r2SCAN+rVV10 run on α-cristobalite SiO2(101) with 4.9 single silanols per nm², etch step (*NH)(*O)2SiF + H(g) → (*O)2SiHF + *NH• (H• breaking the Si-N back bond, from the Si side; NH in place of one of the site's O neighbours), 1.63 nm² cell (remark: this method missed its lab check on barriers; semilocal DFT tends to lower or remove radicals' barriers; the product is barely a minimum; the saddle may be that of another motion) finished: reverse barrier = 0.03 eV
r2SCAN ΔSCF on r2SCAN+rVV10 geometries run on gaseous phosphorus trifluoride (PF3), F atom (bonded to P; one of 3 alike), isolated molecule finished: core-level F 1s binding energy (from the vacuum level, calibrated to one measured line) = 694.11 eV, core-level F 1s binding-energy shift (relative to F bonded to H in gaseous HF) = -0.20 eV, initial-state part of the F 1s shift (relative to F bonded to H in gaseous HF) = 1.33 eV, final-state (screening) part of the F 1s shift (relative to F bonded to H in gaseous HF) = -1.53 eV
B3LYP-D4/C-PCM run on intermediate in the aqueous cleavage of the Si-O bond of Si(CH3)2(CH2OC(O)(C(CH3)(=CH2)))-OCH2CH3 by acid hydrolysis with H3O⁺, 3 further explicit waters, etchant at 1 mol/L, associative path; at this point: adduct finished: Si-O distance (bond to the leaving group) = 1.892 Å
r2SCAN ΔSCF on r2SCAN+rVV10 geometries run on bare AlN (101̄0) substrate, Si atom (in C4H12NSi; bonded to 2 C and N, and to N of the surface) of reacted SiMe3(NMe2) (split into C4H12NSi (on Al and N) and CH3 (on Al)), adsorbate coverage of 1.08 per nm² (remark: not checked against measurements; other products may be lower) finished: core-level Si 2p3/2 binding-energy shift (relative to Si bonded to N and 3 C in gaseous SiMe3(NMe2)) = 0.44 eV, initial-state part of the Si 2p3/2 shift (relative to Si bonded to N and 3 C in gaseous SiMe3(NMe2)) = 1.68 eV, final-state (screening) part of the Si 2p3/2 shift (relative to Si bonded to N and 3 C in gaseous SiMe3(NMe2)) = -1.24 eV
HSE06 hybrid DFT run on near-interface N dangling bond back-bonded to three Ga atoms in Al₂O₃/GaN(0001), 1.1 Å into the GaN from interface 2, the N face, (000-1), of GaN against Al2O3, total charge +1, reaction: among the atoms of N-H + H on an anion, a step that breaks N-H and O-H and forms N-H, Al-O and O-H (remark: one path at one site in one model; not checked against measurements) finished: energy of the final state relative to the neutral dangling bond alone, H2 in the gas and a hole at the valence edge of GaN = -4.88 eV
rev-vdW-DF2 run on cleavage of hydrogen from surface-bound CH₃OH, with CH₂OH and H both staying adsorbed, on Mo₃Si(110) terminated by silicon (remark: not checked against measurements) finished: reaction energy (each species adsorbed separately) = 0.35 eV
optB88-vdW//rev-vdW-DF2 run on the reaction CH2CH* → CH2* + CH* on N-terminated ε-TaN(10-11) (remark: not checked against measurements) finished: reaction energy (each species adsorbed separately) = -0.64 eV
rev-vdW-DF2 run on the reaction Ir(hfac)* → Ir(CF3C(O)CC(CF3)O)* + H* on Ir(211), hfac: hexafluoroacetylacetonate finished: C-H distance in the transition state (breaking bond) = 1.48 Å, magnitude of the transition state's imaginary frequency (rigid slab) = 827 cm-1, net Bader charge on the adsorbate in the transition state = -0.66 e, zero-point correction to the forward barrier = -0.16 eV